Computed values

Holes in orthorhombic CaB$_2$S$_4$ (No. 66) was studied in HSE06 + SOC, where its Seebeck coefficient at 300 K and a carrier concentration of 1e+18 cm⁻³ equals 545 μV/K, its Seebeck coefficient at 300 K and a carrier concentration of 1e+19 cm⁻³ equals 349 μV/K, its Seebeck coefficient at 300 K and a carrier concentration of 1e+20 cm⁻³ equals 169 μV/K and its Seebeck coefficient at 300 K and a carrier concentration of 1e+21 cm⁻³ equals 49 μV/K.
Within r2SCAN+rVV10, CsDyZnTe3 (Cmcm) (at 300 K) is found to have a cubic anharmonicity of the forces at classical thermal amplitudes as a percentage of the harmonic term of 22, a 4ph percentage of the scattering rate of heat-carrying modes of 11 and a coherence contribution to lattice thermal conductivity in percent of 7.